tetragonal Ti4AlSb2 (I4/mcm) was studied in r²SCAN (remark: the magnetic order is undecided), where its maximum local magnetic moment equals 0.71 μB, its saturation magnetization equals 0.32 T, its magnitude of the spin polarization at the Fermi level equals 24 % and its energy gain of the FM state over the most stable alternative spin configuration equals 3 meV per magnetic atom.
Within r²SCAN, cubic ScZrPt2 (Fm-3m) is found to have an E_form of -1.1 eV/atom.
Within r²SCAN, RbMnZnAs2 (Cccm) is found to have a bulk modulus B0 of 30 GPa.
w-BN (P63mc) was studied in r2SCAN+rVV10, where its absolute VBM offset between spin channels equals 0.00 eV and its vertical energy spacing from the valence band edge to the next band below equals 0.00 eV.
Within r²SCAN, monoclinic PbAl4O7 (C2/c) is found to have an E_form of -2.9 eV/atom.
Within r²SCAN, YScNi2 (Amm2) is found to have a bulk modulus B0 of 86 GPa.
The (100) surface of Ruddlesden-Popper Sr3Fe2O6 (I4/mmm) was studied in r2SCAN+U, where its surface energy σ equals 1.0 J/m².
Within HSE, triclinic Y11AgNb3ReO28 (P1) is found to have an E_form of -3.2 eV/atom.
orthorhombic CoSbSe (Pmn21) was studied in HSE, where its calculated smallest direct gap equals 0.71 eV.
triclinic Ti(IO3)4 (P-1) was studied in r2SCAN+rVV10, where its electron DOS mass equals 0.96 m_e, its m*_DOS,h equals 5.33 m_e, its minimum CB to CB+1 separation ΔE_min around the CBM equals 0.22 eV, its electron effective mass in the lightest direction equals 0.47 m_e, its m*e along the heaviest axis equals 2.12 m_e and its energy of the lowest opposite-spin conduction state above the conduction band minimum equals 0.00 eV.
chalcopyrite CdGeAs2 was studied in r2SCAN+rVV10, where its theoretical density equals 5.58 g/cm3, its energy above the lowest-energy combination of other phases equals -15 meV/atom and its cohesive energy Ec equals 3.01 eV/atom. Experimentally, it has a density of 5.6 g/cm³ (chalcopyrite, pycnometric).
Within r²SCAN, orthorhombic WTcIr2 (Cmcm) is found to have a transport spin polarization (negative if minority spins dominate) of 0.00 %, a lowest plasma frequency ωp along any direction of 4.51 eV, a largest principal plasma frequency of 6.19 eV, a resistivity scaling figure of merit ρ0 × λ of 10.7 10⁻¹⁶ Ω m², a ρλ along the best axis of 7.9 10⁻¹⁶ Ω m² and a resistivity scaling figure of merit ρ0 × λ (worst axis) of 13.2 10⁻¹⁶ Ω m².
The (11-1) surface of LiCu2SbO4 (C2/c) was studied in r²SCAN, where its surface energy σ equals 0.6 J/m².
A (10-12)-oriented surface of hexagonal WB3 (P63/mmc) was studied in r²SCAN, where its E_vac − EF equals 5.8 eV.
Within r²SCAN, trigonal Hg6SnAs2S2F6 (P3m1) is found to have a theoretical density of 6.37 g/cm3, an energy above the lowest-energy combination of other phases of -13 meV/atom and a cohesive energy Ec of 2.61 eV/atom.
Within GGA-PBEsol, rhombohedral NaCaLa4Pt6As6 (R-3) is found to have an E_form of -1.1 eV/atom.
orthorhombic Cs7SbTe2 (Cmc21) was studied in r2SCAN+rVV10, where its E_form equals -0.9 eV/atom.
triclinic Al8OsW11O48 (P1) (start: r²SCAN) was studied in GW (G₀W₀@r2SCAN), where its calculated E_gap equals 4.0 eV.
Within r²SCAN, rhombohedral Zr6ON6 (R3m) is found to have a total magnetic moment per atom of 0.0 μB/atom.
Within LDA, cubic Hf6Pd16Si7 (Fm-3m) is found to have a bulk modulus B0 of 214 GPa.
Within r²SCAN, orthorhombic Zr3Al2Si (Cmcm) is found to have a bulk modulus B0 of 122 GPa.
rhombohedral Ba8NiTa16O24(PO3)(PO4)15 (R3) was studied in HSE, where its calculated E_gap equals 2.1 eV.
AgBiS2 (R-3m) was studied in r²SCAN, where its ion-clamped dielectric constant (r²SCAN) equals 15.02.
The (011) surface of Ni3Os2Al6 (Immm) (no spin) was studied in r²SCAN, where its surface energy σ equals 2.0 J/m².